| Crystal | Space group | Theory | Result |
|---|---|---|---|
| Hf4NiPd | P4/mcc | DFT (r2SCAN) | volume-normalised absorption cross-section of a small spherical particle in water over 400–700 nm 18 μm²/μm³; volume-normalised absorption cross-section of a small spherical particle in water over 700–1350 nm 3.8 μm²/μm³ |
| C12H14Cl2N2OS | P-1 | r2SCAN+rVV10 | CBM effective mass 15.00 m_e |
| Ce2AmO6 | P-3m1 | DFT (r2SCAN) | free-carrier plasma energy without interband screening 1.34 eV; smallest eigenvalue of the unscreened plasma frequency tensor 0.05 eV; lowest plasmon energy ħω_pl 0.59 eV; above-plasmon transparency window width 0.40 eV; solar energy absorption of an opaque layer 77 %; T_vis of a 10 nm film 77 % |
| Y3InC | Pm-3m | DFT (r2SCAN) | imaginary dielectric function ε2 (interband only) at 3 eV 16; imaginary dielectric function ε2 (interband only) at 5 eV 7.2 |
| Ag2Zr3OF12 | R-3m | DFT (r2SCAN) | energy above hull (E_hull) 0.0 meV/atom; E_coh per atom 5.42 eV/atom; density 5.34 g/cm³ |
| Sc2CrGa3 | P63/mmc | DFT (r2SCAN) | average QTAIM atomic volume of Sc 12.6 Å3; average QTAIM atomic volume of Cr 15.8 Å3; average QTAIM atomic volume of Ga 20.7 Å3 |
| Y3Ru2Ga9 | Immm | DFT (r2SCAN) | imaginary dielectric function ε2 (interband only) at 3 eV 18; imaginary dielectric function ε2 (interband only) at 5 eV 12 |
| LiTlFe2Cl8 | C2/m | r2SCAN+U+rVV10 | mean Fe spin moment together with the spin it induces in its surroundings 5 μ_B |